Calculated properties

* IrWO5 (space group Amm2), neutral W-on-Ir antisite, 28-atom cell: DFT-r2SCAN mean radial shift ⟨Δr⟩ of the defect's first neighbours (negative if inward) -0.022 angstrom, largest host-atom relaxation distance 0.098 angstrom
* C$_8$GeMg$_8$N$_{15}$ (space group R3m, rhombohedral), close pair: HISS theoretical largest spacing between adjacent energy levels near the Fermi level 1.891 eV, theoretical E$_{gap}$ (HOMO-LUMO) 1.838 eV, net spin magnetic moment per cell 2 Bohr magnetons, largest atomic spin magnetic moment 0.242 Bohr magnetons
* HfN$_4$Y$_2$Zr (space group P2/m, monoclinic): DFT-HSE06 (remark: doubtful) electronic density of states near the Fermi level (within about 0.4 eV) 0.235 states/eV per atom
* C$_2$GaSiTi$_4$ (space group P$\bar{6}$m2, hexagonal), neutral silicon antisite on the carbon site, 32-atom cell: DFT-r2SCAN electronic density of states near the Fermi level (within about 0.4 eV) 0.375 states/eV per atom
* AlSr (space group P6$_3$/mmc, hexagonal): DFT-PBEsol volume per atom 35.8 Å^3/atom
* Al$_2$AsN (space group P3m1, trigonal), carbon substitutional on nitrogen, 1 in 9: DFT-PBEsol electronic density of states near the Fermi level (within about 0.4 eV) 0.127 states/eV per atom
* GeSi (space group C2/m, monoclinic), (0 0 1) surface plane, 13.4 Å film, hydrogen-capped: optB88-vdW (remark: doubtful: the cell's symmetry or starting geometry may have kept it from a lower structure) ionization energy 4.92 eV
* Pb$_3$SrTe$_4$ (space group Cmmm, orthorhombic), neutral tellurium-site vacancy (next to 5 Pb and 1 Sr), 32-atom cell, from the pure elements: DFT-PBEsol defect formation enthalpy ΔH$_f$ 2.34 eV
* CuPdAu7 (space group P312): PET-OMAD-S (machine-learned potential) E$_f$ -0.03 eV per atom
* AgSrTe$_3$V (space group P2$_1$/m, monoclinic), neutral vanadium-site vacancy, 24-atom cell, from the pure elements: DFT-PBEsol defect formation enthalpy ΔH$_f$ 1.30 eV
* Al$_4$CuNi$_4$Pt (space group Amm2, orthorhombic), (0 1 0) surface plane, 3.8 Å film: DFT-r2SCAN electronic density of states near the Fermi level (within about 0.2 eV) 0.623 states/eV per atom
* NiO$_6$SrTe (space group P312, trigonal), (11$\bar{2}$0) surface plane, 10.0 Å film: SCAN+rVV10 (remark: doubtful: it includes the strain energy of another functional's geometry) surface energy γ 1.63 J/m²
* AlCo$_5$Ni$_6$ (space group Immm, orthorhombic): DFT-PBEsol volume per atom 10.6 Å^3/atom
* germanium monophosphide (space group R3m, rhombohedral), free-standing 2D crystal, 1 layer: BEEF-vdW (remark: doubtful: it includes the strain energy of another functional's geometry) E$_f$ 0.04 eV per atom
* FeLaSi$_2$ (space group Cmcm, orthorhombic), (0 0 1) surface plane, 8.0 Å film: MACE-MPA-0 (machine-learned potential) surface energy γ 1.36 J/m²
* AcNaPo$_2$ (space group R$\bar{3}$m, rhombohedral), (10$\bar{1}$0) surface plane, 8.3 Å film: HSEsol electron affinity 3.06 eV
* Au$_5$Cu, (010)-oriented film, about 8 Å thick ({11-20} on the underlying hexagonal axes), with Li for the outermost Au: DFT-PBEsol mean distance to the closest neighbouring atom 2.564 angstrom, height difference Δz between the highest and lowest atoms 7.012 angstrom, substituent–host NN distance in the slab 2.530 angstrom
* Ca3Cu2Al7 (space group C2/m), (100) surface, 4.5 Å film: DFT-HSE06 E$_{vac}$ − E$_F$ 3.68 eV
* LaCuCoP2 (space group I-4m2): DFT-PBEsol a-axis lattice constant 3.927 angstrom, lattice constant c 9.958 angstrom
* Ca$_2$RuZn$_3$ (space group R$\bar{3}$m, rhombohedral), sodium substitutional on calcium, 1 in 8: BEEF-vdW substitution energy E$_{sub}$ 0.61 eV
* C$_2$GeSi$_3$ (space group C222, orthorhombic), neutral germanium antisite on the silicon site (next to 3 C and 1 Ge), 24-atom cell, from the pure elements: PET-MAD-S 1.6 (machine-learned potential) defect formation enthalpy ΔH$_f$ 0.85 eV
* LaSc$_5$Zn$_4$ (space group P4/mmm, tetragonal), (1 1 0) surface plane, 9.4 Å film: DFT (LDA) electronic density of states near the Fermi level (within about 0.2 eV) 1.291 states/eV per atom
* full-Heusler HfNi2Sn (space group Fm-3m), W substituting for Hf, 1 in 8: PET-MAD-S 1.6 (machine-learned potential) substitution energy E$_{sub}$ 2.98 eV
* Al$_4$Co$_3$Fe (space group P4/mmm, tetragonal), palladium substitutional on cobalt (site 2 of 2), 1 in 12: DFT-PBEsol substitution energy E$_{sub}$ -0.33 eV